Computed values

Compound	Symmetry	Method	Remark	E_f [eV per atom]
Ga7P2As5	R3m, No. 160	DFT (r2SCAN)	-	-0.5
BaMg2O3	Immm	DFT (PBEsol)	-	-2.7
HfTiSn	I4mm, No. 107	hybrid DFT (HSE06)	-	-0.3
KNaTa2O6	Fm-3m, No. 225	DFT (r2SCAN)	-	-2.9
RhAl3	P63/mmc	DFT (LDA)	doubtful: it includes the strain energy of another functional's geometry	-0.7
Cs2AgIrCl6	Fm-3m	MACE-MPA-0 (machine-learned potential)	-	-1.2
Zn2SnSiSb2P2	P1, No. 1	hybrid DFT (HSE06)	-	-0.2
HfNb3C2N2	P3m1, No. 156	DFT (LDA)	doubtful: it includes the strain energy of another functional's geometry	-0.9
NiGaGe	P4/nmm, No. 129	MACE-MPA-0 (machine-learned potential)	-	-0.2
InGaTe2	Cm, No. 8	DFT (PBEsol)	-	-0.2
SrPdO3	P63mc	DFT (LDA)	doubtful: it includes the strain energy of another functional's geometry	-1.8
Ca3YAl8	P3m1, No. 156	OFR2	doubtful: it includes the strain energy of another functional's geometry	-0.4
ScHf2Rh3	P4/mmm, No. 123	TM	-	-0.9
Sc2Zn2AsSbO2	P4mm, No. 99	DFT (LDA)	doubtful: it includes the strain energy of another functional's geometry	-1.7
Cu2PbSeTe2	Cmc2_1, No. 36	DFT (LDA)	doubtful: it includes the strain energy of another functional's geometry	-0.1
GeBi2Se4	R3m, No. 160	r2SCAN+rVV10	-	-0.3
BaMgAg2Al2	P-3m1, No. 164	hybrid DFT (HSE06)	-	-0.2
In3AlN2Sb2	Pmm2, No. 25	DFT (r2SCAN)	-	0.0
Ti2ZrC	C2/m, No. 12	MS-B86bl	-	-0.5
Ba4PTe2I	I4/mmm, No. 139	PET-OMAD-S (machine-learned potential)	-	-1.6
GaAl2Sb3	C222, No. 21	vdW-DF3-opt2	-	-0.2
Ag2GaSn	P4/mmm, No. 123	DFT (r2SCAN)	-	0.1
WRuCu2	Cmcm, No. 63	DFT (PBEsol)	-	0.2
Mg2CdZn2Te5	R3m, No. 160	PET-OMat-S (machine-learned potential)	-	-0.6